DFT results

Si-I, C_{Si}-Al_{Si} pair, most favourable atomic arrangement for each defect charge by r2SCAN => relaxation volume (charge -1, Fermi level at the valence band top) -20.4 Å³, relaxation volume (charge -1, Fermi level at the conduction band bottom) -17.5 Å³, slope of the formation energy with tensile biaxial strain in the (001) plane (charge -1, Fermi level at the valence band top) 156 meV/%, slope of the formation energy with tensile strain under uniaxial stress along [110] (charge -1, Fermi level at the valence band top, minimum over orientations) 69 meV/%, slope of the formation energy with tensile strain under uniaxial stress along [110] (charge -1, Fermi level at the valence band top, maximum over orientations) 77 meV/%
H interstitial near the interfaces of HfO₂ on SiO₂ on Si(001), 1.6 Å into the amorphous SiO2 from interface 1, the upper (001) face of Si against SiO2, bonded to 1 Si at charge +1, bonded to 1 Si at charge -1, Fermi level at the VBM of Si, against H2 molecules by HSE06 (remark: one site in one model; probably a metastable form; not checked against measurements) => formation energy (charge 0) 2.42 eV
non-crystalline In–Ga–Zn oxide with [In]:[Ga]:[Zn] = 5:1:6, O atom (bonded to 3 In and 1 Zn at 2.01 to 2.38 Å), quenched, defect-free, sample ID 1 by r2SCAN with semicore states (remark: such values missed their lab check; a learned potential made the glass) => quadrupole coupling C_Q of ¹⁷O 4.10 MHz
amorphous HfO₂ with 6.7 OH/nm², reaction O-H* + Hf(NMe2)4 → O-Hf(NMe2)3* + HNMe2 (Hf(NMe2)4 = tetrakis(dimethylamido)hafnium) at a full inhibitor layer of benzenethiol (bound by PhSH + OH* → C6H5S* + H2O; 4.2 per nm²), A = 1.19 nm² per cell by optB88-vdW//r2SCAN+rVV10 (remark: not checked against measurements; a surface atom is drawn up, over an unknown barrier; one patch of a glass that a learned potential made) => reaction energy (from the separated reactants to the adsorbed products) 1.15 eV
wz-GaN with a cation-site Gd concentration of 33.3%, (0001) thin film under -3% biaxial strain, one quasirandom Ga₃₂Gd₁₆N₄₈ supercell by r2SCAN+rVV10 (remark: the same calculation in HSE06 missed its lab check; 4f levels left out) => calculated band gap (counting any defect levels) 2.15 eV
second activated complex formed as water breaks the Ga–P bond of Ga(OH)₂(H₂O)-PH₂ (a cluster mimicking GaP) in an aqueous medium, 4 further explicit waters, in pure water, hydrolysis; at this point: Ga-P breaks by B3LYP-D4/C-PCM => Ga-P distance (bond to the leaving group) 2.861 Å, magnitude of the imaginary frequency 38 cm-1
CH₂NH on the silicon-terminated (021) surface of C49-phase TiSi₂ (lattice parameters a < c < b) by detailed balance with unit sticking on r2SCAN+rVV10//rev-vdW-DF2 (remark: the same calculation in rev-vdW-DF2 missed its lab check on binding energies; the surface itself rearranges) => log10 of the desorption rate constant in s⁻¹ (200 °C) -3.9, log10 of the desorption rate constant in s⁻¹ (300 °C) -0.1, log10 of the desorption rate constant in s⁻¹ (400 °C) 2.5
formation of Al(CH₃CH(CH₂)CH₃)2* and F* from Al(CH₃CH(CH₂)CH₃)2F* on the Al₃Ti(110) slab terminated by Al atoms by optB88-vdW//rev-vdW-DF2 (remark: this method puts whole depositions too far uphill) => reaction energy (each species adsorbed separately) 0.34 eV
Pd₂Si (#189), randomly located palladium vacancy defects (V_Pd), concentration 5% on the palladium sublattice, 3.2 per 100 sites overall by r2SCAN on PBEsol geometries => density of states at the Fermi level 0.19 states/(eV atom)
underdense amorphous InGaZnO₄ of density 4.75 g/cm³, Zn atom (bonded to 4 O; 3.06 Å from the defect) at an O vacancy holding one H (charge -1; as H on metal; the missing O was bonded to 1 In, 1 Ga and 1 Zn; nearest metals In at 1.7 Å, Zn at 1.8 Å, Ga at 2.3 Å, In at 3.7 Å and In at 4.2 Å) by LAK on r2SCAN geometries (remark: such values missed their lab check; a learned potential made the glass; metals trap two of the electrons, and in HSE06 such forms are almost never as stable as charge +1) => quadrupole coupling C_Q of ⁶⁷Zn 26.3 MHz
amorphous TiO₂ with 4.1 OH/nm², HfCl4 adsorbed on a full inhibitor layer of bis(dimethylamino)dimethylsilane (bound by SiMe2(NMe2)2 + H* → SiC4H12N* + C2H7N; 2.0 per nm²), A = 1.46 nm² per cell by rev-vdW-DF2//r2SCAN+rVV10 (remark: not checked against measurements; one patch of a glass that a learned potential made) => molecular adsorption energy (negative if bound) -0.91 eV
amorphous MoO₃, OH coverage 4.1 nm⁻² (native MoOx model), inhibitor layer of pyridine (bound by pyridine → C5H4N* + H*), A = 1.46 nm² per cell by optB88-vdW//r2SCAN+rVV10 (remark: r2SCAN+rVV10 missed its lab check on layers' densities and losses; its electronic state is in doubt; not fully relaxed; one more molecule would fit; one patch of a glass that a learned potential made; sensitive to the site; some protons have moved; this layer may not form) => reaction energy per added molecule (from 1.4 to 2 per nm²) -0.65 eV, reaction energy per added molecule (from 2 to 2.7 per nm²) -0.34 eV
dipolar dissociation (DD) channel e⁻ + BCl(OH) → [OH]⁻ + [BCl]⁺ + e⁻ (gas phase) by PBE0-D3(BJ)//ωB97X-D3(BJ) (remark: not checked against measurements) => thermochemical threshold energy at 0 K 12.96 eV
the gas-phase reaction AlCl2(NHtBu) → AlCl2(NH2) + Me2C=CH2 by PBE0-D3(BJ) (remark: not checked against measurements) => activation enthalpy at 298 K (one step) 289.7 kJ/mol, activation entropy at 298 K and 1 bar (one step) 17 J/(mol K)
a-Si₃N₄ with 4.3 NH₂/nm² and 4.3 NH/nm², RuO4 adsorbed on a full inhibitor layer of acetylacetone (enol) (bound by Hacac + NH2* → C5H7O2* + NH3; 3.4 per nm²), lateral cell area 1.16 nm², under 10 Pa of gas by transition-state theory on r2SCAN+rVV10 (remark: not checked against measurements; one patch of a glass that a learned potential made; the slab has a lower form; with estimated vibrations) => log10 of the equilibrium fractional coverage by the intact molecule, ignoring reactions (250 °C) -7.5
zinc-blende BP, Ge_{B}, growth conditions chosen to minimise the dopant's formation energy, chemical potentials of -0.05 eV (Ge) and -0.96 eV (B) referenced to the elements by r2SCAN with HSE06 band edges (remark: not checked against measurements) => formation energy with Fermi level at valence band top (charge +1) 0.83 eV, formation energy with Fermi level in mid gap 1.81 eV